Calculated properties

We ran r2SCAN ΔSCF on r2SCAN+rVV10 geometries on a C atom (in C2H6In; bonded to 3 H and In; one of 2 alike) of the adsorbed product of the step InMe3 → InMe2* + Me* on clean (100)-oriented TiN surface (adsorbate coverage of 0.86 per nm²) (remark: not checked against measurements; the product may have lower forms) and found that its ΔBE(C 1s) vs. C bonded to 3 H and In in InMe3(g) (adsorbate-free surface work function added) is -2.89 eV, its initial-state part of the C 1s shift (relative to C bonded to 3 H and In in gaseous InMe3, after adding the adsorbate-free surface's work function) is -0.64 eV and its final-state (screening) part of the C 1s shift (relative to C bonded to 3 H and In in gaseous InMe3, after adding the adsorbate-free surface's work function) is -2.25 eV.